Computed values

β-Si3N4 (P63/m), Zn on Si's site, net spin 2 μB at charge 0 and 1 μB at charge -1 / r2SCAN meta-GGA / configuration coordinate displacement ΔQ for the 0/-1 transition: 0.44 amu^½ Å / largest atom displacement on changing charge state, 0/-1: 0.03 angstrom
baddeleyite-type HfO2, magnesium at the hafnium position, spin state with total moment 1 μB for defect charge -1 and 0 μB for defect charge -2 / HSE06 hybrid DFT (remark: one charge is never the lowest (negative U)) / configuration coordinate displacement ΔQ for the -1/-2 transition: 3.12 amu^½ Å / largest atom displacement on changing charge state, -1/-2: 0.17 angstrom
4H-SiC, indium at the silicon position, at the h site of Si, total magnetic moment 1 μ_B for q = 0 and 0 μ_B for q = -1 / HISS / configuration coordinate displacement ΔQ for the 0/-1 transition: 0.91 amu^½ Å / largest atom displacement on changing charge state, 0/-1: 0.07 angstrom
alpha-quartz SiO2 (P3221), Mg on Si's site next to Sn on Si's site, net spin 2 μB at charge +2 and 1 μB at charge +1, in a metastable form at charge +1 / HISS (remark: it has rearranged away from the named sites; the same atoms are lower as another defect) / configuration coordinate displacement ΔQ for the +2/+1 transition: 2.82 amu^½ Å / largest atom displacement on changing charge state, +2/+1: 0.26 angstrom
diamond cubic Si, antimony substitutional adjacent to a nitrogen interstitial, spin state with total moment 0 μB for defect charge +2 and 1 μB for defect charge +1 / HSE06 hybrid DFT / configuration coordinate displacement ΔQ for the +2/+1 transition: 1.84 amu^½ Å / largest atom displacement on changing charge state, +2/+1: 0.31 angstrom
beta-Ga2O3 (C2/m), arsenic at the oxygen position, O site in a shell of 3 Ga, mean radius 1.91 Å, charge states +2 and +1 with net moments of 1 μB and 0 μB respectively, the +1 state being metastable / HISS (remark: one charge is never the lowest (negative U)) / configuration coordinate displacement ΔQ for the +2/+1 transition: 3.28 amu^½ Å / largest atom displacement on changing charge state, +2/+1: 0.18 angstrom
wurtzite GaN (P63mc), Ti on Ga's site, net spin 0 μB at charge +1 and 1 μB at charge 0 / r2SCAN meta-GGA (remark: one charge would lose its carrier to a band) / configuration coordinate displacement ΔQ for the +1/0 transition: 1.10 amu^½ Å / largest atom displacement on changing charge state, +1/0: 0.10 angstrom
zinc-blende SiGe (F-43m), silicon vacancy, atomically ordered alloy, net magnetization 2 μB/cell (q = -2), 1 μB/cell (q = -3) / r2SCAN meta-GGA (remark: the spin is unsure; one charge would lose its carrier to a band) / configuration coordinate displacement ΔQ for the -2/-3 transition: 2.08 amu^½ Å / largest atom displacement on changing charge state, -2/-3: 0.11 angstrom
α-Al2O3, hydrogen interstitial, spin state with total moment 0 μB for defect charge +1 and 1 μB for defect charge 0 / HISS (remark: one charge is never the lowest (negative U)) / configuration coordinate displacement ΔQ for the +1/0 transition: 2.19 amu^½ Å / largest atom displacement on changing charge state, +1/0: 1.00 angstrom